At the rev-vdW-DF2 level, a Ge dopant on an Al site (GeAl) (10-fold site) in PdAl₂ (Pnma) (1 in 16) (remark: doubtful: it includes the strain energy of another functional's geometry) shows a substitution energy of 0.75 eV. At the DFT-r2SCAN level, Ti₈AlS₉ (R3m) (close pair) shows a N(E) within ~0.4 eV of EF of 0.346 states/eV per atom and an energy of the pair relative to the two isolated defects of -0.002 eV. According to DFT-r2SCAN, Ga substituting for Au in Au2In3Sb (P-4m2) (1 in 8) has a substitution energy of 0.91 eV. According to DFT-r2SCAN, Bi substituting for Ga in Mn2CoGa (F-43m) (1 in 8) (remark: doubtful: the run may have ended in a false, metastable or unconverged electronic or spin state) has a N(E) within ~0.4 eV of EF of 0.370 states/eV per atom, a spin polarization ratio near the Fermi energy of 11.56 %, a net μ_spin per cell of 66 Bohr magnetons and a maximum local spin moment of 3.734 Bohr magnetons. According to PET-OMat-S (machine-learned potential), Co₅NiCu₄ (P3m1) has a formation energy of 0.08 eV atom⁻¹. At the DFT-PBEsol level, CaYPt₂ (P4/mmm) shows a frequency of the lowest Γ-point optical mode (negative values denote imaginary frequencies) of 74.01 cm⁻¹. According to MEAM (force field), the (101̄1) facet of FeCo₂Ni₂ (R3̄m) (8.5 Å film) has a γ_surf of 2.07 J/m2. At the DFT-r2SCAN level, a neutral P vacancy in Ga7P2As5 (I-4m2) (28-atom cell) shows an average outward displacement of the defect's nearest neighbors of -0.106 Å and a largest displacement of a host atom of 0.933 Å. At the r²SCAN+SOC level, BaAgSeF (P4/nmm) (remark: doubtful: it includes the strain energy of another functional's geometry) shows a formation energy of -2.28 eV atom⁻¹. According to DFT-r2SCAN, a vanadium dopant on a Ti site in TiW₇ (P4/mmm) (1 in 4) has a N(E) within ~0.4 eV of EF of 0.396 states/eV per atom. According to rev-vdW-DF2, a neutral Al vacancy in Y3Al2 (P4/mbm) (30-atom cell, Y-rich) (remark: doubtful: it includes the strain energy of another functional's geometry) has an E_form of 0.94 eV. According to DFT-PBEsol, an Ag dopant on a Fe site (AgFe) in Rb₂FeSe₂O₆ (R3̄m) (1 in 4) has a net μ_spin per cell of 13 Bohr magnetons and a maximum local spin moment of 3.659 Bohr magnetons. According to vdW-DF-cx, Sc8TaSbS4 (Amm2) (remark: doubtful: it includes the strain energy of another functional's geometry) has an alloy formation enthalpy from the Cmcm parent compounds Sc₄SbS₂ and Sc₄TaS₂ of -2.138 meV per atom. At the DFT-HSE06 level, a neutral Hg vacancy (site 3 of 3) in Hg3Zn5S8 (Pm) (32-atom cell) (remark: doubtful: the moment doesn't fit the electron count, so bands are partly filled on this k-mesh) shows a computed width of the largest electronic gap close to EF of 1.526 eV, a computed HOMO-LUMO gap of 0.000 eV, a net μ_spin per cell of 1.5 Bohr magnetons and a maximum local spin moment of 0.282 Bohr magnetons. At the DFT-PBEsol level, Y₃IrPd₂Al₃ (P6̄2m) shows a V/N of 19.2 Å^3/atom. According to PET-OMat-S (machine-learned potential), the (001) facet of monoclinic AlNbO₄ (12.3 Å film) has a γ_surf of 0.68 J/m2. According to r²SCAN+D3(BJ), a 2D sheet of TaMoTe₄ (Pmn2₁) (1 layer) has a formation energy of -0.24 eV atom⁻¹. At the PET-OMat-S (machine-learned potential) level, Pd₂Pt₇AuAg (Cm) shows a polycrystalline shear wave velocity of 1.575 km/s and a Debye temperature (elastic) of 211.1 K. At the DFT-r2SCAN level, HfGeO4 (P4/nbm) shows a unit-cell parameter a of 5.106 Å and a c-axis lattice parameter of 4.689 Å. At the MACE-MPA-0+D3(BJ) (machine-learned potential) level, Sr₄MgZnSbAs₃ (Cm) shows a V/N of 28.2 Å^3/atom. At the r²SCAN+rVV10 level, Zr₃CoGe₂ (Pnma) shows a computed energy band gap of 0.00 eV. According to HSE06+D3(BJ), a neutral Se vacancy (site 3 of 5) in HfZr4Se10 (C2/m) (30-atom cell) (remark: doubtful: the moment doesn't fit the electron count, so bands are partly filled on this k-mesh) has a computed width of the largest electronic gap close to EF of 0.709 eV, a computed HOMO-LUMO gap of 0.000 eV, a net μ_spin per cell of 0.500 Bohr magnetons and a maximum local spin moment of 0.304 Bohr magnetons. According to DFT-HSE06, a Si dopant on an O site (SiO) (next to 1 Ti) in BaTiO₃ (Pm) (1 in 18) (remark: doubtful: the cell isn't fully relaxed) has a computed width of the largest electronic gap close to EF of 1.653 eV and a computed HOMO-LUMO gap of 1.359 eV. In experiments on undoped BaTiO3 (perovskite, P4mm), the band gap is 3.3 eV (approximate). At the HSEsol level, a Cr dopant on an Al site (CrAl) in B2 RuAl (Pm3̄m) (1 in 16) shows a N(E) within ~0.4 eV of EF of 0.520 states/eV per atom. At the DFT-r2SCAN level, the (100) facet of Hf₄TiN₅ (I4/m) (7.0 Å film) shows a WF of 2.45 eV. According to rVV10, Sn2Ge6Se7Te (Pm) has a computed width of the largest electronic gap close to EF of 0.645 eV and a computed HOMO-LUMO gap of 0.645 eV. At the r²SCAN+SOC level, a Ca dopant on a Ga site (CaGa) in Ga₂S₂Te (I4₁md) (25% Ca) shows a net μ_spin per cell of 0.969 Bohr magnetons, a maximum local spin moment of 0.289 Bohr magnetons and a maximum on-site orbital magnetic moment (absolute value) of 0.022 Bohr magnetons. According to BLYP, Cd substituting for Ni in FePt2Ni (P4/mmm) (12.5% Cd) has a N(E) within ~0.4 eV of EF of 0.940 states/eV per atom, a spin polarization ratio near the Fermi energy of -58.39 %, a net μ_spin per cell of 36.68 Bohr magnetons and a maximum local spin moment of 3.207 Bohr magnetons. At the HISS+SOC level, the (001) facet of YMoN₃ (C2/c) (8.6 Å film) shows a computed energy band gap of 2.72 eV. At the rMS-RPBEl level, the (10-10) surface of Pd3Cu (P63/mmc) (9.3 Å film) (remark: doubtful) shows a N(E) within ~0.2 eV of EF of 1.194 states/eV per atom. At the DFT-PBEsol level, the (10-10) surface of La3CoAl3Si2 (P-62m) (6.1 Å film) shows a γ_surf of 1.21 J/m2. According to PBEsol+D3(BJ), the (11-20) surface of Al2PAs (P-6m2) (5.5 Å film) (remark: doubtful: it includes the strain energy of another functional's geometry) has a γ_surf of 1.01 J/m2.